DFT results

At the DFT (r2SCAN) level, an O atom (bonded to 3 In and 1 Ga; 3.16 Å from the defect) at an O vacancy (charge +2; the missing O was bonded to 2 In and 2 Ga; nearest metals In at 1.8 Å, Ga at 2.1 Å, In at 2.2 Å, Ga at 2.6 Å and Ga at 3.4 Å) in amorphous In-Ga oxide (In:Ga = 2:1) (remark: such values missed their lab check; a learned potential made the glass; includes a lasting rearrangement of the glass; the sign means little, as η is near 1) shows a quadrupole coupling C_Q of ¹⁷O of 2.56 MHz and a field-gradient asymmetry η of 0.92.

At the DFT (r2SCAN) level, an O atom (bonded to 3 In and 1 Zn; 2.85 Å from the defect) at an O vacancy with one H 2.4 Å away (charge -1; as H on metal; the missing O was bonded to 3 In and 1 Ga; the metals nearest to the vacant site are Ga at 1.4 Å, In at 1.9 Å, In at 2.1 Å, In at 2.5 Å and Ga at 3.4 Å) in amorphous InGaZnO₄ (remark: such values missed their lab check; a learned potential made the glass; it may ionize in a larger cell; metals trap two of the electrons, and in HSE06 such forms are almost never as stable as charge +1) shows a quadrupole coupling C_Q of ¹⁷O of 3.47 MHz and a field-gradient asymmetry η of 0.23.

At the HSE06 on r²SCAN geometries level, an O atom (bonded to 1 Ga and 2 Zn; 3.06 Å from the defect) at interstitial H (charge -1; as H on metal; nearest metals Zn at 1.6 Å, Zn at 1.8 Å, Ga at 2.8 Å, Zn at 2.9 Å and Zn at 2.9 Å) in non-crystalline Ga-Zn oxide of metal composition Ga:Zn = 1:1 (remark: such values missed their lab check; a learned potential made the glass; usually not the lowest form at this charge) shows a quadrupole coupling C_Q of ¹⁷O of 4.75 MHz.

At the HSE06 on r²SCAN geometries level, an O atom (bonded to 4 Zn; 3.51 Å from the defect) at an O vacancy (charge +2; the missing O was bonded to 4 Zn; nearest metals Zn at 2.1 Å, Zn at 2.4 Å, Zn at 2.5 Å, Zn at 2.5 Å and Zn at 3.0 Å) in non-crystalline Ga-Zn oxide of metal composition Ga:Zn = 1:5 (remark: such values missed their lab check; a learned potential made the glass) shows a quadrupole coupling C_Q of ¹⁷O of -1.28 MHz.

According to HSE06 on r²SCAN geometries, an O atom (bonded to 1 In and 2 Ga; to 2 In and 2 Ga without the defect; 3.01 Å from the defect) at an O vacancy holding one H (charge -1; as H on metal; the missing O was bonded to 3 In; nearest metals In at 1.8 Å, In at 2.3 Å, In at 2.5 Å, Zn at 2.9 Å and Ga at 3.0 Å) in In-Ga-Zn oxide (amorphous, 2:3:1 metal atomic ratio) (remark: such values missed their lab check; a learned potential made the glass; metals trap two of the electrons, and in HSE06 such forms are almost never as stable as charge +1) has a quadrupole coupling C_Q of ¹⁷O of 6.15 MHz.

According to LAK on r²SCAN geometries, an O atom (bonded to 1 In and 3 Zn; 3.21 Å from the defect) at an O vacancy (charge 0; the missing O was bonded to 4 Zn; nearest metals Zn at 1.6 Å, Zn at 1.7 Å, Zn at 1.8 Å, Zn at 2.5 Å and In at 3.0 Å) in amorphous In-Zn oxide (In:Zn = 1:5) (remark: such values missed their lab check; a learned potential made the glass; it may ionize in a larger cell) has a quadrupole coupling C_Q of ¹⁷O of 1.96 MHz.

According to r²SCAN with semicore states, an O atom (bonded to 2 Ga and 1 Zn at 1.87 to 2.00 Å) in amorphous Ga-Zn oxide (Ga:Zn = 2:1) (defect-free, quenched sample 8) (remark: such values missed their lab check; a learned potential made the glass) has a quadrupole coupling C_Q of ¹⁷O of 2.74 MHz.

According to LAK on r²SCAN geometries, an O atom (bonded to 1 In, 1 Ga and 1 Zn at 1.82 to 2.04 Å) in amorphous In-Ga-Zn oxide (In:Ga:Zn = 1:2:1) (defect-free, quenched sample 6) (remark: such values missed their lab check; a learned potential made the glass) has a quadrupole coupling C_Q of ¹⁷O of 5.26 MHz.

According to HSE06 on r²SCAN geometries, an O atom (bonded to 3 Ga; 2.84 Å from the defect) at an O vacancy (charge 0; the missing O was bonded to 3 Ga; nearest metals Ga at 1.4 Å, Ga at 1.7 Å, Ga at 2.3 Å, Ga at 3.0 Å and Ga at 3.6 Å) in amorphous Ga₂O₃ (remark: such values missed their lab check; a learned potential made the glass) has a quadrupole coupling C_Q of ¹⁷O of 5.14 MHz.

According to LAK on r²SCAN geometries, an O atom (bonded to 1 In and 2 Ga at 1.81 to 2.30 Å) in amorphous In-Ga oxide (In:Ga = 1:5) (defect-free, quenched sample 3) (remark: such values missed their lab check; a learned potential made the glass) has a quadrupole coupling C_Q of ¹⁷O of 5.27 MHz.

According to LAK on r²SCAN geometries, an O atom (bonded to 1 In, 1 Ga and 2 Zn at 1.84 to 2.21 Å) in In-Ga-Zn oxide (amorphous, 1:1:2 metal atomic ratio) (quenched sample no. 8, free of defects) (remark: such values missed their lab check; a learned potential made the glass) has a quadrupole coupling C_Q of ¹⁷O of 3.55 MHz.

According to DFT (r2SCAN), an O atom (bonded to 4 Zn; 2.80 Å from the defect) at an O vacancy (charge 0; the missing O was bonded to 1 Ga and 3 Zn; nearest metals Zn at 1.4 Å, Zn at 1.8 Å, Zn at 1.8 Å, Ga at 3.2 Å and Zn at 3.2 Å) in non-crystalline Ga-Zn oxide of metal composition Ga:Zn = 1:2 (remark: such values missed their lab check; a learned potential made the glass; includes a lasting rearrangement of the glass) has a quadrupole coupling C_Q of ¹⁷O of 1.66 MHz and a field-gradient asymmetry η of 0.64.